rVV10 predicts that a nanosheet of rhombohedral Sb2STe2 (R-3m) (1 ML) has an IP of 5.20 eV. rVV10 gives V2MoSe6 (C2/m) a V/N of 21.0 Å³/atom. HSE06 predicts that rhombohedral ordered ZrPtGe0.5Si0.5 (R3m) has an elastic constant C44 of 66.88 GPa, a polycrystalline Poisson's ratio ν (Hill average) of 0.307, a polycrystalline longitudinal sound velocity of 5.195 km s⁻¹, an aggregate shear-wave velocity VS of 2.739 km s⁻¹ and a Debye temperature from elastic constants of 341.1 K. HSE06 gives tetragonal YZnIn6 (P4/mmm) a DOS within ~0.4 eV of EF of 0.418 states/eV per atom. r2SCAN gives a neutral Ba vacancy in Ba2Ga7Sn (P-4m2) (30-atom cell) (remark: doubtful) a DOS within ~0.4 eV of EF of 0.307 states/eV per atom. TM gives HfPt3Pd4 (Immm) a DOS within ~0.2 eV of EF of 0.876 states/eV per atom. r2SCAN predicts that a neutral Po vacancy in cubic lanthanum polonide (Fm-3m) (32-atom supercell) has an average displacement of first-nearest-neighbor atoms away from the defect site of -0.151 angstrom and a largest host-atom relaxation distance of 0.151 angstrom. PBEsol gives the (11-20) surface of Zr3C2 (R-3m) (9.9 Å film) a surface formation energy of 2.76 J/m2.